Q: What does HSE06@PBE give for RbSO2F (space group P21/m, monoclinic)?
A: The calculated band-gap energy is 5.7 eV.

Task: estimate the DFT (r2SCAN) result for zinc blende CdTe (+1.2% uniaxial strain along [111]).
Answer: E_strain 0.726 meV/atom and σ (uniaxial, tension positive) 0.618 GPa

Q: What does PET-OMAD-S (machine-learned potential) give for InAlPAs (space group P3m1, trigonal) (remark: without LO-TO splitting)?
A: The ω_max(Γ) is 378 cm⁻¹.

Task: estimate the DFT (r2SCAN) result for WMoC2 (space group Pmm2, orthorhombic) (+1.6% uniaxial strain along [010]).
Answer: lattice constant a 2.826 Å, lattice parameter b 2.963 Å, unit-cell edge length c 5.024 Å, mass per unit volume 11.99 g cm⁻³, average nearest-neighbor distance 2.197 Å and shortest W–X distance (X in the first shell) 2.188 Å

Q: What does MACE-MPA-0 (machine-learned potential) give for Ag3In3SnSb (space group Pmm2, orthorhombic) (+2.4% uniaxial strain along [010]) (remark: doubtful: it relaxed to a cell whose proportions differ from the given one's by over 8%)?
A: The cell volume per atom is 24 Å³ per atom.

Q: What does SCAN give for PbCaRu2O6 (space group I-42m, tetragonal) (remark: doubtful: it includes the strain energy of another functional's geometry)?
A: The E_form is -1.6 eV per atom.

Q: What does DFT (PBE) give for MnFePtNi (space group Pmmm, orthorhombic)?
A: The electronic density of states near the Fermi level (within about 0.4 eV) is 0.876 states/eV per atom and the largest single-site spin moment (m_max) is 3.038 Bohr magnetons.

Q: What does DFT (PBEsol) give for Pb3HgSe4 (space group R3m, rhombohedral)?
A: The harmonic average of the effective mass of holes over crystal directions is 0.498 m₀.

Q: What does vdW-DF-cx give for WTiS2Se2 (space group P3m1, trigonal) (at 3 GPa)?
A: The electronic density of states near the Fermi level (within about 0.2 eV) is 0.310 states/eV per atom.

Q: What does DFT (PBEsol) give for hcp Y (space group P63/mmc, hexagonal)?
A: The electronic density of states near the Fermi level (within about 0.2 eV) is 1.945 states/eV per atom and the average Fermi velocity is 2.592 10⁵ m/s.

Q: What does DFT-LDA give for a two-dimensional crystal of NiO (-0.75% biaxial strain in its plane)?
A: The net magnetization is 0.5 μB/atom.

Task: estimate the DFT (PBE) result for Ge3Si2 (space group R3m, rhombohedral) (-2.4% biaxial strain in the (0001) plane, other dimensions held) (remark: doubtful: the gap is so narrow that the bands may be inverted).
Answer: conduction-band effective mass 0.28 m₀